First-principles data

- low-density a-InGaZnO4 model with ρ = 4.75 g·cm⁻³, O atom (bonded to 2 In and 1 Zn at 1.93 to 2.06 Å), undefected host, quenched structure no. 4: r2SCAN (remark: such values missed their lab check; a learned potential made the glass) C_Q(¹⁷O) 5.65 MHz, electric-field-gradient (EFG) asymmetry η 0.46
- α-cristobalite SiO2(101) featuring 4.9 non-geminal silanols per nm², after F-for-OH exchange of 1.2 per nm², 1.63 nm² supercell: rev-vdW-DF2//r²SCAN+rVV10 change in the vacuum level from the unmodified surface, with potentials aligned deep in the slab 0.14 eV